Simulation summary

Ti8C2N5 (Immm), Cu at infinite dilution
functional: DFT-PBEsol
E_sol(Cu): 3.34 eV
solution energy of Cu referenced to its chemical potential at saturation: 3.34 eV
V(cell with one Cu solute) − V(pristine cell): -0.2 Å^3
solution enthalpy difference (at saturation minus from the element): 0.00 eV

Sc8Ti7N14 (R-3m), dilute Cu solute
functional: DFT-r2SCAN
E_sol(Cu): 1.83 eV
solution energy of Cu referenced to its chemical potential at saturation: 1.83 eV
V(cell with one Cu solute) − V(pristine cell): -1.3 Å^3
solution enthalpy difference (at saturation minus from the element): 0.00 eV

Ti3W4C7 (P63/mmc), dilute Cu solute
functional: DFT-r2SCAN
E_sol(Cu): 4.20 eV
solution energy of Cu referenced to its chemical potential at saturation: 4.20 eV
V(cell with one Cu solute) − V(pristine cell): -0.2 Å^3
solution enthalpy difference (at saturation minus from the element): 0.00 eV

Zr7C6 (R-3), dilute Cu solute
functional: DFT-r2SCAN
E_sol(Cu): 2.11 eV
solution energy of Cu referenced to its chemical potential at saturation: 2.28 eV
V(cell with one Cu solute) − V(pristine cell): 9.4 Å^3
solution enthalpy difference (at saturation minus from the element): 0.17 eV

Ta2MoSi (P42/n), Cu at infinite dilution
functional: DFT-r2SCAN
E_sol(Cu): 0.63 eV
solution energy of Cu referenced to its chemical potential at saturation: 0.63 eV
V(cell with one Cu solute) − V(pristine cell): -6.5 Å^3
solution enthalpy difference (at saturation minus from the element): 0.00 eV

Ta2BN (Cmcm), Cu at infinite dilution
functional: DFT-r2SCAN
E_sol(Cu): 1.48 eV
solution energy of Cu referenced to its chemical potential at saturation: 1.48 eV
V(cell with one Cu solute) − V(pristine cell): -0.2 Å^3
solution enthalpy difference (at saturation minus from the element): 0.00 eV

HfW2C3 (P63/mmc), Cu at infinite dilution
functional: DFT-r2SCAN
E_sol(Cu): 3.01 eV
solution energy of Cu referenced to its chemical potential at saturation: 3.01 eV
V(cell with one Cu solute) − V(pristine cell): -3.6 Å^3
solution enthalpy difference (at saturation minus from the element): 0.00 eV

ZrNbC2 (P63/mmc), dilute Cu solute
functional: DFT-r2SCAN
E_sol(Cu): 2.32 eV
solution energy of Cu referenced to its chemical potential at saturation: 2.32 eV
V(cell with one Cu solute) − V(pristine cell): 9.4 Å^3
solution enthalpy difference (at saturation minus from the element): 0.00 eV

CsRb2 (Fd-3m), Cu at infinite dilution
functional: DFT-r2SCAN
E_sol(Cu): 1.13 eV
solution energy of Cu referenced to its chemical potential at saturation: 1.13 eV
V(cell with one Cu solute) − V(pristine cell): -108.1 Å^3
solution enthalpy difference (at saturation minus from the element): 0.00 eV

WMo2C3 (P-62m), Cu at infinite dilution
functional: DFT-r2SCAN
E_sol(Cu): 3.96 eV
solution energy of Cu referenced to its chemical potential at saturation: 3.96 eV
V(cell with one Cu solute) − V(pristine cell): -0.8 Å^3
solution enthalpy difference (at saturation minus from the element): 0.00 eV

TiW3 (Cmcm), Cu at infinite dilution
functional: DFT-r2SCAN
E_sol(Cu): 0.59 eV
solution energy of Cu referenced to its chemical potential at saturation: 0.94 eV
V(cell with one Cu solute) − V(pristine cell): -2.5 Å^3
solution enthalpy difference (at saturation minus from the element): 0.35 eV

VFeB6 (Pmn21), Cu at infinite dilution
functional: DFT-r2SCAN
E_sol(Cu): 1.38 eV
solution energy of Cu referenced to its chemical potential at saturation: 1.38 eV
V(cell with one Cu solute) − V(pristine cell): 1.9 Å^3
solution enthalpy difference (at saturation minus from the element): 0.00 eV

Ti3Ta3C5 (Cm), Cu at infinite dilution
functional: DFT-r2SCAN
E_sol(Cu): 3.41 eV
solution energy of Cu referenced to its chemical potential at saturation: 3.41 eV
V(cell with one Cu solute) − V(pristine cell): -1.1 Å^3
solution enthalpy difference (at saturation minus from the element): 0.00 eV

TiTa2 (P42/mnm), Cu at infinite dilution
functional: DFT-r2SCAN
E_sol(Cu): -0.23 eV
solution energy of Cu referenced to its chemical potential at saturation: 0.12 eV
V(cell with one Cu solute) − V(pristine cell): -3.6 Å^3
solution enthalpy difference (at saturation minus from the element): 0.35 eV

HfTi2TaNbC5 (Cm), Cu at infinite dilution
functional: DFT-r2SCAN
E_sol(Cu): 2.88 eV
solution energy of Cu referenced to its chemical potential at saturation: 2.88 eV
V(cell with one Cu solute) − V(pristine cell): 8.6 Å^3
solution enthalpy difference (at saturation minus from the element): 0.00 eV

Ti2Nb2Al4Si2C9 (P-3m1), Cu at infinite dilution
functional: DFT-r2SCAN
E_sol(Cu): 1.56 eV
solution energy of Cu referenced to its chemical potential at saturation: 1.79 eV
V(cell with one Cu solute) − V(pristine cell): 2.5 Å^3
solution enthalpy difference (at saturation minus from the element): 0.23 eV

Ta3VC4 (R-3m), Cu at infinite dilution
functional: DFT-r2SCAN
E_sol(Cu): 1.99 eV
solution energy of Cu referenced to its chemical potential at saturation: 1.99 eV
V(cell with one Cu solute) − V(pristine cell): 6.4 Å^3
solution enthalpy difference (at saturation minus from the element): 0.00 eV

Nb3WCrSiB2 (Fmm2), dilute Cu solute
functional: DFT-r2SCAN
E_sol(Cu): 1.20 eV
solution energy of Cu referenced to its chemical potential at saturation: 1.31 eV
V(cell with one Cu solute) − V(pristine cell): 0.1 Å^3
solution enthalpy difference (at saturation minus from the element): 0.11 eV

Co12Zn4N3 (Im-3m), Cu at infinite dilution
functional: DFT-r2SCAN
E_sol(Cu): 0.14 eV
solution energy of Cu referenced to its chemical potential at saturation: 0.28 eV
V(cell with one Cu solute) − V(pristine cell): 0.0 Å^3
solution enthalpy difference (at saturation minus from the element): 0.14 eV

ScNbCN (R3m), Cu at infinite dilution
functional: DFT-r2SCAN
E_sol(Cu): 2.29 eV
solution energy of Cu referenced to its chemical potential at saturation: 2.29 eV
V(cell with one Cu solute) − V(pristine cell): 0.3 Å^3
solution enthalpy difference (at saturation minus from the element): 0.00 eV

Zr7Mo5C12 (P-62m), dilute Cu solute
functional: DFT-r2SCAN
E_sol(Cu): 2.43 eV
solution energy of Cu referenced to its chemical potential at saturation: 2.43 eV
V(cell with one Cu solute) − V(pristine cell): 9.7 Å^3
solution enthalpy difference (at saturation minus from the element): 0.00 eV

rock-salt HfN (Fm-3m), dilute Cu solute
functional: DFT-r2SCAN
E_sol(Cu): 2.11 eV
solution energy of Cu referenced to its chemical potential at saturation: 2.11 eV
V(cell with one Cu solute) − V(pristine cell): -0.7 Å^3
solution enthalpy difference (at saturation minus from the element): 0.00 eV

WC-type TaN, Cu at infinite dilution
functional: DFT-r2SCAN
E_sol(Cu): 2.68 eV
solution energy of Cu referenced to its chemical potential at saturation: 2.68 eV
V(cell with one Cu solute) − V(pristine cell): -1.8 Å^3
solution enthalpy difference (at saturation minus from the element): 0.00 eV

B19 WIr, Cu at infinite dilution
functional: DFT-r2SCAN
E_sol(Cu): 0.76 eV
solution energy of Cu referenced to its chemical potential at saturation: 0.76 eV
V(cell with one Cu solute) − V(pristine cell): -1.9 Å^3
solution enthalpy difference (at saturation minus from the element): 0.00 eV

Hf2TiC3 (P-3m1), Cu at infinite dilution
functional: DFT-r2SCAN
E_sol(Cu): 1.94 eV
solution energy of Cu referenced to its chemical potential at saturation: 1.94 eV
V(cell with one Cu solute) − V(pristine cell): 9.2 Å^3
solution enthalpy difference (at saturation minus from the element): 0.00 eV

Ta5CN4 (P63/mmc), Cu at infinite dilution
functional: DFT-r2SCAN
E_sol(Cu): 1.89 eV
solution energy of Cu referenced to its chemical potential at saturation: 1.89 eV
V(cell with one Cu solute) − V(pristine cell): -1.0 Å^3
solution enthalpy difference (at saturation minus from the element): 0.00 eV

ScHf2NbC3N (Pmma), dilute Cu solute
functional: DFT-r2SCAN
E_sol(Cu): 3.06 eV
solution energy of Cu referenced to its chemical potential at saturation: 3.06 eV
V(cell with one Cu solute) − V(pristine cell): 10.4 Å^3
solution enthalpy difference (at saturation minus from the element): 0.00 eV

Co14Al (P42/mnm), dilute Cu solute
functional: DFT-r2SCAN
E_sol(Cu): -0.13 eV
solution energy of Cu referenced to its chemical potential at saturation: -0.13 eV
V(cell with one Cu solute) − V(pristine cell): -1.3 Å^3
solution enthalpy difference (at saturation minus from the element): 0.00 eV

Hf3CN2 (Immm), Cu at infinite dilution
functional: DFT-r2SCAN
E_sol(Cu): 1.75 eV
solution energy of Cu referenced to its chemical potential at saturation: 1.75 eV
V(cell with one Cu solute) − V(pristine cell): -0.2 Å^3
solution enthalpy difference (at saturation minus from the element): 0.00 eV

Nb3MoCrSiB2 (Fmm2), Cu at infinite dilution
functional: DFT-r2SCAN
E_sol(Cu): 1.11 eV
solution energy of Cu referenced to its chemical potential at saturation: 1.16 eV
V(cell with one Cu solute) − V(pristine cell): 0.0 Å^3
solution enthalpy difference (at saturation minus from the element): 0.05 eV

HfTa2C3 (P63mc), Cu at infinite dilution
functional: DFT-r2SCAN
E_sol(Cu): 3.41 eV
solution energy of Cu referenced to its chemical potential at saturation: 3.41 eV
V(cell with one Cu solute) − V(pristine cell): 8.9 Å^3
solution enthalpy difference (at saturation minus from the element): 0.00 eV

Hf2GaC (P63/mmc), Cu at infinite dilution
functional: DFT-r2SCAN
E_sol(Cu): 1.02 eV
solution energy of Cu referenced to its chemical potential at saturation: 1.21 eV
V(cell with one Cu solute) − V(pristine cell): -1.2 Å^3
solution enthalpy difference (at saturation minus from the element): 0.19 eV